crystal, theory, remark, log10 of the forward rate constant in s⁻¹ (200 °C), log10 of the forward rate constant in s⁻¹ (300 °C), log10 of the forward rate constant in s⁻¹ (400 °C), "log10 of the backward rate constant in s⁻¹ (300 °C, per site at unit coverages)"
conversion of the ring species cyclo[C(CC)CCC(CH)CHCH]* to cyclo[C(C)CCC(CC)CHCH]* with release of H* onto Ru(10-15), harmonic transition-state theory on optB88-vdW//rev-vdW-DF2, the same calculation in rev-vdW-DF2 missed its lab check on barriers, 4.9, 6.4, 7.4, 7.0